Compound  Space group  System  Theory  Remark  Result
aluminum nitride (AlN)  -  (Ge_Al + Be_Al) complex, charge -1, spin 1/2, about Cs symmetry, nucleus: Al with 4 N at 1.89 to 1.90 Å, 5.19 Å from the atom with the most spin, mean of 2 alike  DD-PBE0 on HSE06 geometries  this charge is never the stable one  quadrupole coupling constant CQ(²⁷Al) 1.91 MHz; spin density integrated over the atom's Voronoi cell 0.005 electrons
interstitial O at the interfaces of SiO2 with both polar surfaces of 4H-SiC  -  0.7 Å into the amorphous SiO2 from interface 1, the Si face, (0001), of 4H-SiC against SiO2, bonded to 1 C + 1 Si at charge +2, bonded to 1 Si at charge -2  HSE06  one site in one model; one charge is only metastable; this method missed its lab check  Et − Ev (0/-2), a-SiO2 5.81 eV; depth of the (0/-2) defect level below the conduction band edge of amorphous SiO2 1.66 eV; -1/-2 CTL referenced to the 4H-SiC VBM 3.28 eV; EC − E(-1/-2) for 4H-SiC -0.14 eV; Et − Ev (-1/-2), a-SiO2 5.49 eV; depth of the (-1/-2) defect level below the conduction band edge of amorphous SiO2 1.98 eV
bixbyite yttrium oxide  -  Pt_i migration, path: the lowest for long-range travel, charge +2  HSE06  a rival form or path lies close; not checked against measurements  lowest eigenvalue of the saddle-point elastic dipole tensor relative to the orientation-averaged ground state (positive for lattice expansion) -16.2 eV; ΔP2 (ΔP1 ≤ ΔP2 ≤ ΔP3), principal values of the saddle-point elastic dipole minus the orientation-averaged ground-state dipole, positive = expansive -2.3 eV; largest principal value of the saddle-point elastic dipole tensor relative to the orientationally averaged ground-state dipole tensor (positive for lattice expansion) 7.9 eV
rutile germanium dioxide  P42/mnm, No. 136  point defect Zn_Ge, +1 charge state, S = 3/2, approximate C2h symmetry  HSE06  -  combined contribution of all germanium atoms to the net spin magnetisation -0.06 electrons; combined contribution of all oxygen atoms to the net spin magnetisation 2.89 electrons; combined contribution of all zinc atoms to the net spin magnetisation 0.17 electrons
cubic Zn4SeS3  P-43m, No. 215  point defect Ir_Zn, ordered phase of the alloy  r2SCAN  -  nearest-neighbour distance dNN of Ir (neighbour: S), charge +2 2.28 angstrom; off-center displacement of Ir (charge state +2) 0.12 angstrom; nearest-neighbour distance dNN of Ir (neighbour: S), charge 0 2.38 angstrom; off-center displacement of Ir (charge state 0) 0.06 angstrom; nearest-neighbour distance dNN of Ir (neighbour: S), charge -1 2.33 angstrom; off-center displacement of Ir (charge state -1) 0.39 angstrom
EtSH adsorbed on GaAs(100)-(2×2), ending in As-S pairs  -  0.78 intact molecules per nm²  HSE06-D3//r2SCAN+rVV10  not checked against measurements  adsorbate binding energy Eb (more negative = stronger binding) -0.73 eV
reaction of Ga(OH)2F with H2O to form Ga(OH)3 and HF in the gas phase  -  -  r2SCAN-D4//ωB97X-D3(BJ)  -  molar reaction enthalpy ΔrH at T = 298 K 28.2 kJ/mol
the reaction Pt(CH3)3(Cp)* → Pt(CH3)2(Cp)* + CH3* on Si-terminated PtSi(011) (axes b < a < c) precovered with 17.7 Pt per nm²  -  1.58 nm² cell  harmonic transition-state theory on RPBE//rev-vdW-DF2  the barrier may be far too high, as the path may not begin at the reactant's lowest pose; may be too fast, as any rise to the separated fragments isn't counted  base-10 logarithm of the reactive sticking coefficient at 300 °C -15.1
amorphous In-Zn oxide (In:Zn = 1:3)  -  O atom (bonded to 1 In and 3 Zn; 3.09 Å from the defect) at an O vacancy (charge 0; the missing O was bonded to 4 Zn; nearest metals Zn at 1.6 Å, Zn at 1.8 Å, Zn at 1.9 Å, Zn at 2.1 Å and Zn at 3.5 Å)  r2SCAN  not checked against measurements; a learned potential made the glass; with the core hole its sign may differ  initial-state O 1s core-level binding energy shift relative to the O average in the defect-free film 0.03 eV; initial-state contribution to the O 1s binding energy shift, referenced to the same atom with no defect present 0.46 eV
silicon (Si)  -  (Cl_i + Se_Si) complex, spin state with total moment 0 μB for defect charge +1 and 1 μB for defect charge 0  r2SCAN  it has rearranged away from the named sites; depends on the cell's size; such values missed their lab check  E(q = +1, Req of q = 0) − E(q = +1, Req of q = +1) 0.01 eV; Huang–Rhys factor for lattice relaxation after the charge-state change 0 → +1, evaluated in charge state +1 0.51; ħΩ (charge +1, +1/0 configuration coordinate) 28 meV; E(q = 0, Req of q = +1) − E(q = 0, Req of q = 0) 0.01 eV; Huang–Rhys factor for lattice relaxation after the charge-state change +1 → 0, evaluated in charge state 0 0.48; ħΩ (charge 0, +1/0 configuration coordinate) 26 meV
hafnon (hafnium silicate)  -  point defect Ti_Hf, charge +1, spin 1/2, about C1 symmetry, nucleus: Si with 4 O at 1.61 to 1.67 Å, 1.67 Å from the atom with the most spin  HSE06  the isotropic part lacks core polarization  isotropic ²⁹Si hyperfine parameter A_iso 24.3 MHz; b(²⁹Si) (A∥ = a + 2b) -0.83 MHz
Al0.25Ga0.75N coherently grown on (0001)-oriented GaN  -  N atom (bonded to 4 Ga at 1.93 to 1.97 Å; 4.2 Å from the defect's centre; 1.6 Å into the GaN from the interface at the Ga face (0001) of GaN) at an N vacancy with added H (charge 0; 0.9 Å into the GaN from the interface at the Ga face (0001) of GaN) in a stack  HSE06  one small model of the interface; the alloy is an ordered stand-in  nitrogen partial atomic charge (IAO scheme, ground state) -0.85 e
cubic trimolybdenum silicide (Mo3Si)  Pm-3n, No. 223  W impurity, chemical potentials bounded by the elemental phases or spontaneous vacancy formation, competing compounds not considered  RPBE on r2SCAN geometries  the same calculation in r2SCAN missed its lab check; this route is in doubt  equilibrium activation energy Q for diffusion via Mo vacancies in the Mo-rich limit, measured from its lowest-energy site 5.00 eV; Q (V_Mo mechanism, equilibrium, Si-rich, from the most stable site) 4.59 eV
gas-phase ion-pair formation e⁻ + Mo(PMe3)2 → Mo(PMe3)⁻ (as loosely held pieces) + PMe3⁺ + e⁻  -  -  ωB97M-V//ωB97X-D3(BJ)  not checked against measurements  thermodynamic threshold energy at 0 K 8.44 eV
orthorhombic ZrO2 (space group Pbca, antipolar)  -  -3% biaxial strain relative to the polar phase's (011) plane, lowest-energy orientation for this phase  r2SCAN+rVV10  -  cell volume per cation 32.66 Å3; mean in-plane stress (tensile positive) -12.0 GPa
2×1-reconstructed Si(001), otherwise H-terminated  -  reaction SiHCl3(g) → SiHCl2* + Cl* (dissociative adsorption; SiHCl2 goes to the P atom and Cl to the Si atom) at the two atoms of one dimer (bare Si and bare P), lateral cell area of 2.36 nm²  transition-state theory on HSE06-D3(BJ)//r2SCAN+rVV10  r2SCAN+rVV10 missed its lab check on barriers  log10 of the rate coefficient in s⁻¹ for crossing the barrier out of the adsorbed state at 800 °C 9.0; log10 of the rate coefficient in s⁻¹ for crossing the barrier out of the adsorbed state at 1000 °C 9.4